First-principles data

Cs₃Mo₁₂O₃₆(AsO₄) (I23) was studied in r2SCAN+U, where its mass per unit volume equals 4.26 g/cm3 and its energy relative to competing phases equals -16 meV per atom.
GaTaTe₂ (P-6m2) was studied in r2SCAN, where its mass per unit volume equals 8.54 g/cm3, its energy relative to competing phases equals 298 meV per atom, its E_coh per atom equals 3.98 eV atom⁻¹ and its N(E_F) equals 0.24 per eV per atom.